Simulation summary

* rhombohedral Zn3Mg4O7 in R-3m, #166, R-3m site ordering, fraction of unlike pairs = 29%: LAK (remark: doubtful: it includes the strain energy of another functional's geometry) total energy minus that of the R-3m configuration in which 14% of pairs are unlike -0.709 meV atom⁻¹